Calculated properties

Crystal  Symmetry  Functional  Volume [Å³/atom]
tetragonal Ga2 Ge1 Se1  No. 122  r2SCAN meta-GGA  23.8
Bi4Sb2Se3  P-3m1  HSE06+D3  28.3
CaLaNi2Pb2  P-3m1  r2SCAN meta-GGA  23.1
tetragonal Hf3 Sn1  No. 139  r2SCAN meta-GGA  21.8
triclinic C16 Sr1 Ta8 Tm7  No. 2  r2SCAN meta-GGA  12.9
orthorhombic Ag8 S8 Sn3 Te4 V1  No. 42  r2SCAN+rVV10  26.1
tetragonal Ga2 Ge1 N4 Zn1  No. 121  r2SCAN meta-GGA  11.4
orthorhombic Cd1 Ho1 Rb1 Se3  No. 63  r2SCAN+rVV10  29.1
orthorhombic Ge1 O6 Si2  No. 72  r2SCAN meta-GGA  14.5
tetragonal Na1 Nd5 Se8  No. 82  r2SCAN+rVV10  25.2
ZnFeCrO4  Imma  r2SCAN+rVV10  10.4
orthorhombic Ca1 Rh1 Sr2  No. 63  r2SCAN meta-GGA  35.2